## non-crystalline In-Zn oxide of metal composition In:Zn = 1:2, O atom (bonded to 4 Zn; 2.88 Å from the defect) at interstitial H (charge -1; as a hydroxyl; nearest metals Zn at 2.7 Å, In at 2.7 Å, Zn at 2.8 Å, Zn at 3.1 Å and Zn at 3.1 Å)
r²SCAN results
remark: not checked against measurements; a learned potential made the glass; it may ionize in a larger cell; metals trap two of the electrons, and in HSE06 such forms are almost never as stable as charge +1; includes a lasting rearrangement of the glass; without the cell's charged background, about 0.2 eV higher per unit of positive charge; with the core hole its sign may differ
initial-state contribution to the O 1s binding energy shift from the average over O atoms in the defect-free film: 0.02 eV
O 1s binding energy shift in the initial-state approximation, relative to the same atom without the defect: 0.01 eV

## diamond(001)-(2×1):H, neutral S atom on C's site, slab model with a 1.01 nm² lateral cell
rev-vdW-DF2//r2SCAN+rVV10 results
remark: r2SCAN+rVV10 missed its lab check; a carrier lies partly on the slab's underside; its electronic state is in doubt; the dopant has lost some of that site's bonds
E(layer 2) − E(layer 9): -5.18 eV
segregation energy to the 3rd atomic layer from the 9th, under a dimer row (negative = energetically favored): -1.51 eV

## amorphous Si3N4 surface carrying 4.3 × 10¹⁴ NH2/cm² and 4.3 × 10¹⁴ NH/cm², band of the symmetric N-H stretch of hydrogen-bonded NH2 bonded to Si (mixed with the antisymmetric N-H stretch of weakly hydrogen-bonded NH2 bonded to Si; one mode per cell) at the reacting site before the step N-H* + HfCl4 → N-HfCl3* + HCl, computational cell 1.2 nm² in area
r2SCAN+rVV10 results
remark: one small patch, and a learned potential made the glass
average length of the bonds undergoing the stretching vibration: 1.008 angstrom
longitudinal Cartesian force constant between the bonded atoms: 42.7 eV/Å²
assigned motion's contribution to the vibrational band: 50 %
H-bond contact distance between H and N: 2.13 angstrom

## Si–C bond cleavage in the low-k organosilicate cluster model Si(OH)F2–CH3 by F⁻ with NH4⁺ in aqueous solution, associative route in 1 M pre-associated etchant with 3 extra explicit solvent waters
LC-ωPBE-D3(BJ)/SMD//B3LYP-D4 results
remark: this method missed its lab check; the change with temperature is unreliable
log10 of the Eyring rate constant per bond (s⁻¹) at 80 °C and 1 M preassociated etchant: -11.6

## CH3OH adsorbed on the Rh(111) surface with 1.9 preadsorbed Cp ligands per nm², slab area 1.57 × 10⁻¹⁴ cm² per cell
r2SCAN+rVV10//rev-vdW-DF2 results
remark: the same calculation in rev-vdW-DF2 missed its lab check on clean surfaces; the slab's lower magnetic state isn't used
adsorption energy ΔE_ads (exothermic negative): -0.63 eV

## Be-doped wurtzite ZnO with Be on 8.33% of cation sites, (0001)-oriented film at +1% epitaxial strain, biaxial, one Zn44Be4O48 special quasirandom structure, uniform switching through the hexagonal layered (h-BN-type) phase
r²SCAN results
remark: the same calculation in r2SCAN+rVV10 missed its lab check; real films switch at far lower fields
theoretical intrinsic coercivity from the steepest slope of the polarization-reversal path, forward: 25.8 MV/cm
backward intrinsic coercive field (maximum-slope estimate from the switching path): 25.6 MV/cm

## dimolybdenum carbide (space group Pbcn), oxygen at an interstitial site (O_i), a further low-energy site, O surrounded by 6 Mo and 2 C, offset 2.04 Å from the closest undisplaced Mo position
r²SCAN results
q_Bader(O): -1.24 e
O Bader volume: 8.3 Å3

## second intermediate formed when the Si–N bond of the SiCN cluster model SiF3–NHCH3 is cleaved by acid hydrolysis with H3O⁺ in water, 3 further explicit waters, etchant at 1 mol/L, associative path; at this point: adduct
B3LYP-D4/C-PCM results
silicon–nitrogen separation along the bond to the leaving group: 1.931 angstrom
length of the new Si-O bond: 1.665 angstrom
angle between the newly bound group and the leaving group at the reaction center: 89 °

## pristine Mo(110), ordered monolayer of the carboxylic acid C12H25NO2 (R-COOH → RCOO* + ½ H2, R = 11-aminoundecyl), molecular coverage 3.58 nm⁻², 1 per periodic cell
r2SCAN+rVV10 on rev-vdW-DF2 geometries results
remark: not checked against measurements; a carboxylate has bent over, and binds through its carbon too
ΔE_rxn per molecule (vs uncoated surface + gas, negative if favourable): -3.51 eV

## gas-phase conversion of Ta(CH3)3Cl2 to Ta(CH3)2Cl3 via protonolysis by HCl with release of CH4
PBE0-D3(BJ)//ωB97X-D3(BJ) results
remark: the same calculation in ωB97M-V missed its lab check on activation energies
activation enthalpy ΔH‡ at 298 K for the singlet pathway from isolated reactants: 19.7 kJ/mol

## an intermediate of the gas-phase ligand exchange NiCl2 + In(CH3)3 → Ni(CH3)Cl + In(CH3)2Cl, triplet, with both the old and the new bonds
r2SCAN-D4//ωB97X-D3(BJ) results
remark: not checked against measurements
enthalpy at 298 K with respect to the infinitely separated reactants: -120.0 kJ/mol

## WSi2 (C11b) (211) twin boundary with Ta on W sites, 1 solute atom per 0.85 nm²
RPBE results
remark: not checked against measurements
free-surface minus interface segregation energy per solute atom (Rice-Wang, negative = embrittling), with the most stable site on either fracture surface: 0.22 eV

## non-crystalline In-Ga oxide of metal composition In:Ga = 1:2, O atom (bonded to 3 Ga; to 1 In and 3 Ga without the defect; 2.48 Å from the defect) at an O vacancy holding two H (charge 0; as two H on metals; the missing O was bonded to 3 Ga; nearest metals Ga at 1.9 Å, Ga at 2.3 Å, Ga at 2.7 Å, Ga at 3.0 Å and Ga at 3.3 Å)
r²SCAN results
remark: such values missed their lab check; a learned potential made the glass; includes a lasting rearrangement of the glass
¹⁷O quadrupolar coupling constant C_Q: 4.36 MHz
ηQ: 0.87

## AlN with dual cation substitution by Sr (12.5%) and Ti (12.5%) in the layered-hexagonal (h-BN-type) phase, layers held planar, σ = 0, single SQS configuration, Al36Sr6Ti6N48
HSE06 on r2SCAN+rVV10 geometries results
remark: not checked against measurements
valence-band maximum relative to that of the wurtzite phase, aligned at the anions: -0.36 eV
conduction-band offset relative to the wurtzite phase, aligned at the anions: 0.14 eV

## wurtzite gallium nitride (space group P63mc), silicon–calcium defect pair (SiGa–CaGa), charge +1, spin 1/2, about C1 symmetry, nucleus: Ga with 4 N at 1.92 to 1.98 Å, 1.98 Å from the atom with the most spin
PBEsol on HSE06 geometries results
remark: the isotropic part lacks core polarization
isotropic hyperfine parameter a(⁶⁹Ga): -53.2 MHz
⁶⁹Ga anisotropic hyperfine parameter b (A∥ = a + 2b): -1.97 MHz

## bare tetragonal SrTiO3(001), TiO2-ended, ordered monolayer of the thiol C10H5F17S (R-SH → RS* + H*, R = 1H,1H,2H,2H-perfluorodecyl, H* on a surface anion), molecular coverage 3.3 nm⁻², 1 per periodic cell
rev-vdW-DF2 results
remark: this kind of calculation missed its lab check; such changes were mostly too negative
WF shift vs. uncoated substrate (flat-band vacuum-level step): 1.19 eV

## CHCC adsorbate on the Al/Ru-terminated RuAl(110) facet
rev-vdW-DF2 results
Bader net charge Q_ads: -1.37 e
work function shift on adsorption at 1 adsorbate per 1.01 nm²: -0.04 eV
highest harmonic vibrational frequency of the adsorbate: 2989 1/cm

## a Ga dangling bond (backed by three N) near the interface of Si3N4 on GaN(1-100), 0.6 Å into the GaN from interface 1
HSE06 results
remark: one site in one model; one charge is only metastable; this method failed its lab check on Si and SiC
energy of the 0/-1 transition level relative to the valence-band edge of GaN: 3.59 eV

## ferroelectric orthorhombic hafnium oxide, zirconium–silicon defect pair (ZrHf–SiHf), charge -1, spin 1/2, about C1 symmetry, nucleus: O with 1 Si at 1.68 Å and 2 Hf at 2.17 to 2.22 Å, 1.68 Å from the atom with the most spin
r2SCAN on HSE06 geometries results
remark: the electron may be partly the host's own; the sign means little, as η is near 1
¹⁷O quadrupole coupling constant: 3.09 MHz

## non-crystalline In-Zn oxide of metal composition In:Zn = 5:1, In atom (with a share of the trapped electrons; neighbours O at 2.12, 2.14, 2.17 and 2.19 Å; nearest metal In at 3.05 Å; 2.12 Å from the defect) at an O vacancy (charge 0; the missing O was bonded to 2 In and 1 Zn; nearest metals In at 1.2 Å, In at 2.1 Å, Zn at 2.2 Å, Zn at 3.1 Å and In at 3.4 Å)
LAK on r2SCAN geometries results
remark: such values missed their lab check, which had only other elements; a learned potential made the glass
quadrupole coupling constant C_Q of ¹¹⁵In: -176 MHz
ηQ: 0.59

## 4H-silicon carbide, manganese atom occupying a silicon lattice site (MnSi), 4H, site Si_k, q = -2, 2S = 5
HSE06 (partly with r2SCAN force constants) + T-matrix results
remark: not checked against measurements; the defect's scattering is probably a little low; a charged defect's resonance can depend on the cell's size; leaves out scattering by the defect's spin or reorientation
lowest phonon scattering resonance frequency (sharp or broad) from phase-shift analysis: 5.6 THz

## orthorhombic lead zirconate, nitrogen at an interstitial site (N_i)
G0W0@r2SCAN + r2SCAN relaxation energies results
remark: a lower state may be missing; the host's gap is unsure; not converged with the cell's size; not checked against measurements
ε(0/-1) − Ev: 1.75 eV

## short-circuited W(110)/wurtzite Al0.67Sc0.33N(0001)/W(110) capacitor, 8 cation planes thick, ordered alloy with zigzag chains of the rarer cation, bcc W strained to fit the film, abrupt single-domain model, with 1 N added for each outermost cation at its top interface, polarized toward the top interface, planes counted from the interface that the polarization points away from
r2SCAN+rVV10 results
remark: not checked against measurements
mean cation Bader charge q_Bader in cation plane 1: 2.18 e
mean cation Bader charge q_Bader in cation plane 2: 2.22 e
mean cation Bader charge q_Bader in cation plane 3: 2.22 e
mean cation Bader charge q_Bader in cation plane 4: 2.22 e
mean cation Bader charge q_Bader in cation plane 5: 2.22 e
mean cation Bader charge q_Bader in cation plane 6: 2.22 e

## the reactant complex of the gas-phase protolysis Ta(NH2)Cl4 + NH3 → Ta(NH2)2Cl3 + HCl, singlet
ωB97X-D3(BJ) results
entropy relative to the separated reactants at 298 K and 1 bar: -132.5 J/(mol K)
Hirshfeld charge of the first reactant fragment: -0.25 e

## the gas-phase dissociation PMe2(OiPr)⁺ → PMe(OiPr)⁺ + CH3
ωB97M-V//ωB97X-D3(BJ) results
remark: not checked against measurements
energy change on dissociation at 0 K: 2.28 eV

## amorphous phase of In-Ga-Zn-O with 1:4:1 cation stoichiometry, O atom (bonded to 1 In and 2 Ga; 3.20 Å from the defect) at an O vacancy holding two H (charge 0; as two H on metals; the missing O was bonded to 3 Ga; nearest metals Ga at 2.1 Å, Ga at 2.3 Å, Ga at 2.9 Å, Zn at 3.0 Å and Ga at 3.2 Å)
r²SCAN results
remark: not checked against measurements; a learned potential made the glass; includes a lasting rearrangement of the glass; with the core hole its sign may differ
initial-state contribution to the O 1s binding energy shift from the average over O atoms in the defect-free film: 0.39 eV
O 1s binding energy shift in the initial-state approximation, relative to the same atom without the defect: -0.04 eV

## rupture by HF in an aqueous medium of the silicon-silicon bond in the Si(OH)3-Si(GeH3)3 cluster used to model SiGe, 3 additional explicit H₂O, etchant at 1 mol L⁻¹, associative reaction path
ωB97M-V/SMD//B3LYP-D4 results
remark: this method missed its lab check
ΔGRC relative to isolated reactants (T = 25 °C): 16.6 kJ/mol
Gibbs free energy of the first transition state (Si-F bond formation and H transfer) relative to the separated reactants at 25 °C: 51.6 kJ/mol
Gibbs free energy of the first intermediate (adduct) relative to the separated reactants at 25 °C: 33.4 kJ/mol
Gibbs free energy ΔG at 25 °C of the second transition state, in which the Si–Si bond breaks, referenced to infinitely separated reactants: 58.7 kJ/mol
relative Gibbs energy ΔG of INT2 (bond cleaved, incoming group bound to the central atom, 25 °C, separated reactants as zero): 38.7 kJ/mol
free energy of the third transition state (3 hydrogen transfers) relative to the isolated reactants at 25 °C: 49.9 kJ/mol

## hydroxylated (0001) slab of hexagonal La2O3 (OH coverage: 10.0 nm⁻²), surface O atom (bonded to H and La, and to Al of the adsorbate; 1.1 Å above the adsorbate-free surface's top heavy atom) beside the adsorbed product of the step O-H* + O-AlMe(OiPr)* → (O)2Al(OiPr)* + CH4 (earlier: AlMe2(OiPr) monomer binds at O-H and loses Me as CH4), at a coverage of 0.83/nm²
HSE06 ΔSCF on r2SCAN+rVV10 geometries results
remark: its lab check passed, but had no case like this; one of several forms of this termination; the surface is metastable, as it has a lower form; the substrate's O line converged slowly; the product may have lower forms; a little less sure, as it converged slowly
O 1s chemical shift referenced to the substrate's own O 1s line: 3.60 eV

## iridium monosilicide (space group Pnma), cadmium atom occupying a silicon lattice site (CdSi), rich limits from the elemental reference phases or the onset of spontaneous vacancy formation, neglecting secondary compound phases
r²SCAN results
remark: not checked against measurements
defect formation energy of dissolved Cd, Ir-rich chemical potentials, bulk Cd reference: 1.35 eV
defect formation energy of dissolved Cd, Si-rich chemical potentials, bulk Cd reference: 2.81 eV

## Si(100)-(2×1) slab fully H-capped at the dimers, one H per dimer atom, etch step (*Si)2(*SiH)Si(OH) + OH(g) → Si-O-Si, with the radical bridging the two atoms whose bond has parted (OH• breaking the Si-Si back bond), periodic surface cell, 1.18 nm² in area
r2SCAN+rVV10 results
remark: not checked against measurements; the product isn't quite the equation's
reaction energy ΔE = E(product) − E(separated reactants), most favorable site found: -2.53 eV

## amorphous SiO2 with 4.1 F per nm², etch step (*O)2SiF2 + HF(g) → (*O)SiF3 + *OH (HF breaking the Si-O back bond; once the site has reacted with 1 HF), at the Si that starts bonded to F at 1.56, F at 1.57, O at 1.60 and O at 1.60 Å, whose 1.60 Å bond breaks, 1.45 nm² cell
HSE06-D3(BJ)//r2SCAN+rVV10 with a CCSD(T) cluster correction results
remark: r2SCAN+rVV10 missed its lab check on barriers; one patch of a glass that a learned potential made; one site of one small amorphous model; the surface is metastable, as it has a lower form
energy barrier from the adsorbed reactants to the transition state: 1.33 eV
TS energy relative to isolated reactants: 1.02 eV
backward activation energy Ea,b: 1.35 eV
overall barrier height (largest energy of any state relative to any preceding state): 1.33 eV

## O vacancy near the SiO2/Si0.5Ge0.5(001) interface, with Si0.5Ge0.5 strained to Si, in a-SiO2, 4.2 Å from interface 1, site bonded to 2 Si, EF at the Si0.5Ge0.5 VBM, referenced to molecular O2
HISS results
remark: one site in one model; not checked against measurements
formation energy for a defect charge of 0: 5.80 eV